Calculations on tetragonal Ga₂MoTa₂ [P4/mbm] with DFT (PBEsol) yield an energy of formation of -0.24 eV/atom. Calculations on Ba3TcO6 [C2/m] with BEEF-vdW (remark: doubtful: it includes the strain energy of another functional's geometry) yield an energy of formation of -2.37 eV/atom. With DFT-LDA, we obtain for tetragonal Zn₃Mg₄O₇ [I4/mmm] (remark: doubtful: it includes the strain energy of another functional's geometry) an energy of formation of -2.52 eV/atom. With HSE06 hybrid DFT, we obtain for triclinic Pt₃PdK₄Rb₂Cs₂Te₈ [P1] an energy of formation of -0.96 eV/atom. Calculations on monoclinic Sn₂FeLiO₆ [C2/c] with HSE06 hybrid DFT (remark: not the ground state) yield an energy of formation of -1.66 eV/atom. Calculations on HfP2O6ClF [P3m1] with r²SCAN+D3(BJ) yield an energy of formation of -2.83 eV/atom. With SevenNet-l3i5 (machine-learned potential), we obtain for Ca4Pt4Si3Ge [R3] an energy of formation of -0.96 eV/atom. With BLYP, we obtain for V2FeS4 [C2/m] (remark: doubtful) an energy of formation of -0.80 eV/atom. Calculations on orthorhombic K₂RbCl₃ [Immm] with DFT (PBEsol) yield an energy of formation of -1.98 eV/atom. With DFT (PBEsol), we obtain for MgGe2O5 [Pbam] an energy of formation of -2.03 eV/atom. With DFT (PBEsol), we obtain for orthorhombic CuAg₅Au₆ [Immm] an energy of formation of -0.05 eV/atom. Calculations on trigonal Al₂AsSb [P3m1] with HSE06 hybrid DFT yield an energy of formation of -0.41 eV/atom. Calculations on monoclinic ZnCu₂SiS₃Te [Cm] with WC (remark: doubtful: it includes the strain energy of another functional's geometry) yield an energy of formation of -0.43 eV/atom. With DFT-LDA, we obtain for YScTaNbO8 [P2] (remark: doubtful: it includes the strain energy of another functional's geometry) an energy of formation of -3.54 eV/atom. Calculations on tetragonal Al₃AuRu₂ [P4/mmm] with SevenNet-0 (machine-learned potential) yield an energy of formation of -0.66 eV/atom. Calculations on triclinic TeSeF [P1̄] with rVV10 yield an energy of formation of -0.83 eV/atom. With vdW-DF3-opt1, we obtain for SrLa4Se5 [I4/mmm] (remark: doubtful: it includes the strain energy of another functional's geometry) an energy of formation of -2.05 eV/atom. With PET-MAD-S 1.6+D3(BJ) (machine-learned potential), we obtain for rhombohedral Sb₄SeTe₅ [R3m] an energy of formation of -0.17 eV/atom. With MS0, we obtain for monoclinic BiSb₃S₆ [P2₁/m] (remark: doubtful: it includes the strain energy of another functional's geometry) an energy of formation of -0.22 eV/atom. Calculations on tetragonal In₃PdSc₄ [P4/mmm] with GAM (remark: doubtful: it includes the strain energy of another functional's geometry) yield an energy of formation of -0.43 eV/atom. Calculations on orthorhombic AlIn₃P₂Sb₂ [Amm2] with PET-OMat-S+D3(BJ) (machine-learned potential) yield an energy of formation of -0.10 eV/atom. Calculations on tetragonal In₃Ag₂ [P4/mbm] with PET-OMat-S (machine-learned potential) yield an energy of formation of 0.02 eV/atom. With HSE06 hybrid DFT, we obtain for monoclinic cesium ozonide [P2₁/c] (remark: doubtful: it includes the strain energy of another functional's geometry) an energy of formation of -0.36 eV/atom. Calculations on tetragonal Al₂MgGeN₄ [I4̄2m] with r2SCAN meta-GGA yield an energy of formation of -1.15 eV/atom.